DFT results

[DFT (r2SCAN)] Cd₃Hg₃TeS₃Se₂ [Cm, monoclinic]: average nearest-neighbor distance at the 4-coordinate Hg site = 2.669 angstrom
[DFT (r2SCAN)] Hg₅S₃Se₂ [Cm, monoclinic]: average nearest-neighbor distance at the 4-coordinate Hg site = 2.616 angstrom
[DFT (r2SCAN)] Hg₂Al₂SeTe₃ [C2, monoclinic]: average nearest-neighbor distance at the 4-coordinate Hg site = 3.105 angstrom
[DFT-PBEsol] Hg₆S₃SeTe₂ [Cm, monoclinic]: average nearest-neighbor distance at the 4-coordinate Hg site = 2.667 angstrom
[hybrid DFT (HSE06)] Cd3Hg3SSe5 [Cm]: average nearest-neighbor distance at the 4-coordinate Hg site = 2.669 angstrom
[hybrid DFT (HSE06)] Hg₃Zn₄Te₇ [Cm, monoclinic]: average nearest-neighbor distance at the 4-coordinate Hg site = 2.826 angstrom
[hybrid DFT (HSE06)] Hg₄SnTe₄Se [Cm, monoclinic]: average nearest-neighbor distance at the 4-coordinate Hg site = 2.823 angstrom